Simulation summary

Within rev-vdW-DF2//r2SCAN+rVV10, the reaction [C2H3O2]* + HfCl4 → Cl* + [C2H3O2]HfCl3 at a full inhibitor layer of acetic acid (bound by AcOH + OH* → C2H3O2* + H2O; 0.7 per nm²) on model SiOCH: methylated a-SiO2, 2.8 Si-CH3 nm⁻², 1.4 OH nm⁻² (1.45 nm² periodic slab model) (remark: not checked against measurements; one patch of a glass that a learned potential made; the slab may have a lower form) is found to have a transition-state energy referenced to the reactants at infinite separation of 0.32 eV, a ΔE‡ (from the adsorbed state) of 1.19 eV, a reaction energy from the separated reactants to the adsorbed products of -0.29 eV and a ΔE_r for non-interacting reactants going to non-interacting products of 0.02 eV.

Within rev-vdW-DF2//r2SCAN+rVV10, the reaction Ru(tmm)(CO)3 → Ru(tmm)(CO)2* + CO (Ru(tmm)(CO)3 = tricarbonyl(trimethylenemethane)ruthenium) at a full inhibitor layer of benzoic acid (bound by PhCOOH + NH2* → C7H5O2* + NH3; 4.3 per nm²) on amorphous Si3N4 with 4.3 NH2 and 4.3 NH per nm² (1.16 nm² cell) (remark: not checked against measurements; from a constrained structure, not a true saddle; its edge-sharing tetrahedra may be unusually reactive; one patch of a glass that a learned potential made; the slab has a lower form) is found to have a transition-state energy referenced to the reactants at infinite separation of 4.83 eV, a ΔE‡ (from the adsorbed state) of 5.28 eV and a change in transition-state energy due to the inhibitor (inhibited − uninhibited, most favorable site on each) of 3.85 eV.

Within r2SCAN+rVV10, the reaction [C7H5O]* + HfCp(NMe2)3 → NMe2* + [C7H5O]Hf(C5H5)(NMe2)2* (HfCp(NMe2)3 = (cyclopentadienyl)tris(dimethylamido)hafnium) at a full inhibitor layer of benzaldehyde (bound by benzaldehyde → C7H5O* + ½ H2; 2.0 per nm²) on bare tungsten(110) (1.48 nm² periodic slab model) (remark: not checked against measurements) is found to have a transition-state energy referenced to the reactants at infinite separation of 0.72 eV, a ΔE‡ (from the adsorbed state) of 1.71 eV and a reaction energy from the separated reactants to the adsorbed products of -1.10 eV.

Within rev-vdW-DF2//r2SCAN+rVV10, the reaction Hf(OtBu)4 → C16H35HfO4* + H* (by C-H scission; Hf(OtBu)4 = tetrakis(tert-butoxo)hafnium) at a full inhibitor layer of butanethiol (bound by BuSH → C4H9S* + ½ H2; 6.1 per nm²), less one molecule per cell, on bare copper(111) (1.48 nm² periodic slab model) (remark: not checked against measurements; a surface atom is drawn up, over an unknown barrier; an unconfirmed saddle) is found to have a transition-state energy referenced to the reactants at infinite separation of 1.97 eV, a ΔE‡ (from the adsorbed state) of 2.71 eV and a change in transition-state energy due to the inhibitor (inhibited − uninhibited, most favorable site on each) of 1.50 eV.

Within optB88-vdW//r2SCAN+rVV10, the reaction [C2H3O2]* + Ru(tmm)(CO)3 → [C2H3O2]Ru(tmm)(CO)2* + CO (Ru(tmm)(CO)3 = tricarbonyl(trimethylenemethane)ruthenium) at a full inhibitor layer of acetic acid (bound by AcOH → C2H3O2* + ½ H2; 7.6 per nm²), less one molecule per cell, on bare ruthenium(0001) (1.57 nm² periodic slab model) (remark: not checked against measurements; an unconfirmed saddle) is found to have a transition-state energy referenced to the reactants at infinite separation of 1.73 eV and a ΔE‡ (from the adsorbed state) of 2.32 eV.

Within HSE06-D3(BJ)//r2SCAN+rVV10, the reaction O-H* + AlMe2(OiPr) → O-AlMe(OiPr)* + CH4 (AlMe2(OiPr) = isopropoxodimethylaluminium) at a full inhibitor layer of bis(dimethylamino)dimethylsilane (bound by SiMe2(NMe2)2 + H* → SiC4H12N* + C2H7N; 1.8 per nm²) on a-Al2O3 (7.2 OH/nm²) (1.11 nm² periodic slab model) (remark: not checked against measurements; one patch of a glass that a learned potential made; the slab has a lower form) is found to have a transition-state energy referenced to the reactants at infinite separation of -0.89 eV, a ΔE‡ (from the adsorbed state) of 1.03 eV, a change in transition-state energy due to the inhibitor (inhibited − uninhibited, most favorable site on each) of 1.00 eV, a reaction energy from the separated reactants to the adsorbed products of -2.79 eV and a ΔE_r for non-interacting reactants going to non-interacting products of -2.51 eV.

Within r2SCAN+rVV10, the reaction MoO2Cl2 → MoO2Cl* + Cl* at a full inhibitor layer of HCOOH (bound by HCOOH → CHO2* + ½ H2; 5.6 per nm²) on bare TiN(100) (1.78 nm² cell) (remark: not checked against measurements; from a constrained structure, not a true saddle; the inhibitors move aside, over an unknown barrier) is found to have a transition-state energy referenced to the reactants at infinite separation of 1.19 eV, a ΔE‡ (from the adsorbed state) of 1.79 eV and a change in transition-state energy due to the inhibitor (inhibited − uninhibited, most favorable site on each) of 5.14 eV.

Within rev-vdW-DF2//r2SCAN+rVV10, the reaction O-H* + Hf(NMe2)4 → O-Hf(NMe2)3* + HNMe2 (Hf(NMe2)4 = tetrakis(dimethylamido)hafnium) at a full inhibitor layer of trimethoxy(propyl)silane (bound by Si(nPr)(OMe)3 + H* → SiC5H13O2* + CH4O; 2.5 per nm²) on a-HfO2 (6.7 OH/nm²) (1.19 nm² periodic slab model) (remark: not checked against measurements; an unconfirmed saddle; one patch of a glass that a learned potential made) is found to have a transition-state energy referenced to the reactants at infinite separation of 2.19 eV, a ΔE‡ (from the adsorbed state) of 2.77 eV and a change in transition-state energy due to the inhibitor (inhibited − uninhibited, most favorable site on each) of 3.86 eV.

Within r2SCAN+rVV10, the reaction Mg-O + H2O → Mg-OH + H-O of one molecule with one Mg-O bond in MgSiO3 with an amorphous structure (for one 1.99 Å Mg–O linkage taken as typical, its attacked Mg having 5 bonds to O and its outgoing O having 1 to Si and 2 to Mg, at 121° and 145° to the linkage) (remark: barely checked against measurements; a learned potential made the glass; other bonds change too; probably about 0.2 eV too low, to judge by coupled cluster on molecules; the search is unsure in glasses with a metal; the attacked bond doesn't fully break; the product is barely a minimum) is found to have an energy of the transition state with respect to the separated reactants (free molecule and glass) of 0.43 eV.